Calculated properties

At the harmonic transition-state theory on RPBE//rev-vdW-DF2 level, the reaction HCOOH* → COOH* + H* on Rh(211) precovered with 9.4 CO per nm² (1.07 nm² cell) (remark: the barrier may be too high, as the path starts above the reactants' lowest state; any barrier to entering the layer is left out) shows a log10 of the reactive sticking coefficient at 300 °C, neglecting site blocking by the layer of -17.5.

At the harmonic transition-state theory on rev-vdW-DF2 level, the reaction MoO2(acac)2* → MoO(acac)2* + O* on Mo(321) precovered with 5.4 CH3 per nm² (1.67 nm² cell, acac: acetylacetonate) (remark: this method missed its lab check on clean surfaces' barriers; the barrier may be far too high, as the path may not begin at the reactant's lowest pose; the layer rearranges into a higher form than its reference, and a lower one may exist; the search may have missed a lower arrangement of the layer; may be too fast, as any rise to the separated fragments isn't counted) shows a log10 of the reactive sticking coefficient at 300 °C, neglecting site blocking by the layer of 0.0.

According to harmonic transition-state theory on RPBE//rev-vdW-DF2, the reaction Ru(MeCp)2* → Ru(MeCp)* + (MeCp)* on Ru(0001) precovered with 10.1 H per nm² (in-plane cell area 1.59 nm²) (remark: the search may have missed a lower arrangement of the layer; DFT didn't follow the whole path; may be too fast, as any rise to the separated fragments isn't counted) has a log10 of the reactive sticking coefficient at 300 °C, neglecting site blocking by the layer of -25.9.

According to harmonic transition-state theory on RPBE//rev-vdW-DF2, the reaction HCHO* → HCO* + H* on Ir(111) precovered with 3.1 acac per nm² (1.61 nm² cell, acac: acetylacetonate) (remark: the layer has a lower arrangement that the search missed; the layer rearranges into a higher form than its reference, and a lower one may exist; the search may have missed a lower arrangement of the layer; any barrier to entering the layer is left out; the saddle is mainly another motion than the bond's breaking) has a log10 of the reactive sticking coefficient at 300 °C, neglecting site blocking by the layer of -8.2.

At the harmonic transition-state theory on optB88-vdW//rev-vdW-DF2 level, the reaction Rh(CH2CHCH2)(CO)2* → Rh(CH2CCH2)(CO)2* + H* on Si-terminated MnP-type RhSi(011) (axes b < a < c) precovered with 7.6 CH3 per nm² (in-plane cell area 1.58 nm²) (remark: the same calculation in rev-vdW-DF2 missed its lab check on clean surfaces' barriers; the barrier may be far too high, as the path may not begin at the reactant's lowest pose; the layer rearranges into a higher form than its reference, and a lower one may exist; the search may have missed a lower arrangement of the layer; the barrier may be too low, as DFT didn't follow the whole path; may be too fast, as any rise to the separated fragments isn't counted) shows a log10 of the reactive sticking coefficient at 300 °C, neglecting site blocking by the layer of -18.2.